DFT results

optB88-vdW//rev-vdW-DF2 predicts that the reaction Ni(iPr-dad)2(g) + 9 HCHO(g) → Ni(s) + 7 CH3CCH(g) + 4 HCN(g) + 9 H2O(g) (iPr-dad: 1,4-diisopropyl-1,4-diazabutadiene) (remark: this method missed its lab check, putting depositions too far uphill) has an electronic reaction energy of 10.00 eV, a reaction free energy with each gas at 1 bar (200 °C) of 1.28 eV, a reaction free energy with each gas at 1 bar (300 °C) of -0.42 eV and a reaction free energy with each gas at 1 bar (400 °C) of -2.11 eV. rev-vdW-DF2//r²SCAN+rVV10 predicts that the etch step (*O)2SiF2 + FNO(g) → (*O)SiF3 + *ONO (FNO breaking the Si-O back bond; once the site has reacted with 1 HF) on amorphous SiO2 with 4.1 F per nm² (at the Si that starts bonded to F at 1.56, F at 1.57, O at 1.60 and O at 1.60 Å, whose 1.60 Å bond breaks, 1.45 nm² cell) (remark: not checked against measurements; one patch of a glass that a learned potential made; one site of one small amorphous model; the surface is metastable, as it has a lower form) has an adsorption energy before reaction (negative if bound) of -0.32 eV, a reaction energy (from the separated reactants to the product) of -0.22 eV and a reaction energy (from the separated reactants to the product, at the best site found) of -0.39 eV.